Calculated properties

| Crystal | Symmetry | Case | Functional | Remark | Work function [eV] |
|---|---|---|---|---|---|
| cubic NiP2 | - | (001) face, 10.8 Å thin film | GGA-PBEsol | - | 4.84 |
| CaSi | - | (001)-oriented slab, ~8 Å thick, outermost Ca replaced by Y | GGA-PBE | - | 3.26 |
| AgAl3 | C2/m, no. 12 | (010) face, 7.4 Å thin film | PW91 | - | 4.11 |
| SnSb2Te4 | - | Ga substitutional on Sn (GaSn) in a sheet, sublattice concentration 1/4 | LDA | - | 5.08 |
| CsCl-type LiAg | Pm-3m, no. 221 | (110) face, 6.7 Å thin film | LDA | - | 3.90 |
| CrSb | - | (10-10)-oriented slab, ~10 Å thick, outermost Sb replaced by Ge | GGA-PBE | - | 4.51 |
| NaHg2 | - | (10-10)-oriented slab, ca. 14 Å thick | BLYP | - | 2.63 |
| BaSi | - | (100)-oriented slab, ~7 Å thick, outermost Ba replaced by La | r2SCAN+D4 | - | 3.52 |
| HfTi5N6 | C2/m, no. 12 | (100) face, 4.5 Å thin film | LDA | - | 3.64 |
| MoSi2-type FeAl2 | I4/mmm, no. 139 | (100) face, 5.9 Å thin film | LDA | doubtful | 4.20 |
| YCl | - | 2D sheet | GGA-PBE | - | 4.79 |
| NiAl3 | Pnma | (010) surface, 3.7 Å film | GGA-PBE | - | 4.15 |